First-principles data

* orthorhombic CuGaTeS (space group I2₁2₁2₁): r2SCAN electron effective mass m* 0.14 m₀
* monoclinic Li₃BaP₂ (space group C2/m): r2SCAN electron effective mass m* 0.68 m₀
* hexagonal LuHS (space group P6̄m2): r2SCAN electron effective mass m* 0.30 m₀
* orthorhombic CsCu₂Br₃ (space group Cmcm): r2SCAN+rVV10 electron effective mass m* 0.36 m₀
* monoclinic K₂PbMgO₄ (space group P2/m): r2SCAN electron effective mass m* 0.39 m₀
* tetragonal RbKCdCl₄ (space group I4mm): r2SCAN+rVV10 electron effective mass m* 0.51 m₀
* monoclinic CeGdCl₃ (space group C2/m): r2SCAN+U electron effective mass m* 28.00 m₀
* triclinic C₁₅H₁₉ClN₂Pd (space group P1̄): r2SCAN+rVV10 electron effective mass m* 17.00 m₀